Computed values

trigonal CsTlTaCl₆ [P3m1] (+1.5% biaxial strain parallel to (0001)) was studied in DFT-LDA, where its density of states within about 0.2 eV of the Fermi level equals 1.072 states/eV per atom. γ′-TiCo₃ (+1.6% axial strain in the [111] direction) was studied in SOGGA11, where its density of states within about 0.2 eV of the Fermi level equals 1.312 states/eV per atom, its mean Fermi velocity equals 2.115 10⁵ m/s, its spin polarisation near the Fermi level equals -69.77 %, its largest spin moment on one atom equals 1.078 μB, its energy relative to the unstrained cell equals 2.215 meV/atom and its uniaxial stress, positive in tension equals 4.104 GPa. orthorhombic Hf₃Fe [Cmcm] (+1% biaxial strain parallel to (001)) was studied in r2SCAN meta-GGA, where its density of states within about 0.2 eV of the Fermi level equals 1.073 states/eV per atom, its energy relative to the unstrained cell equals 1.985 meV/atom and its mean in-plane stress, positive in tension equals 1.710 GPa. Within r²SCAN+SOC, Ca4Zn2Al [R-3m] is found to have a density of states within about 0.2 eV of the Fermi level of 0.711 states/eV per atom. tetragonal Mn₂CoInN [P4/mmm] (+2% biaxial strain parallel to (001)) was studied in DFT-LDA, where its density of states within about 0.2 eV of the Fermi level equals 1.016 states/eV per atom, its spin polarisation near the Fermi level equals -2.52 % and its largest spin moment on one atom equals 1.302 μB. Within HSEsol, orthorhombic Co₂Pd₂Cu₃ [Imm2] (+1% axial strain in the [100] direction) is found to have a density of states within about 0.2 eV of the Fermi level of 0.294 states/eV per atom, a spin polarisation near the Fermi level of -32.07 % and a largest spin moment on one atom of 2.397 μB. Ag2In5 [C2/m] was studied in r2SCAN meta-GGA, where its density of states within about 0.2 eV of the Fermi level equals 0.397 states/eV per atom. Within DFT (PBEsol), BaTlO3 [Pm-3m] is found to have a density of states within about 0.2 eV of the Fermi level of 0.387 states/eV per atom, a shear modulus (Hill average) of 52.00 GPa, a Young's modulus (Hill average) of 134.2 GPa, an elastic constant C11 of 200.2 GPa, an elastic constant C12 of 59.60 GPa and an elastic constant C44 of 42.42 GPa.